{"formula": "Sn2PtS3Se3", "sg": "Cm", "case": "freestanding sheet, 2-layer slab", "xc": "r²SCAN+rVV10", "cleavage energy [J/m2]": 0.30}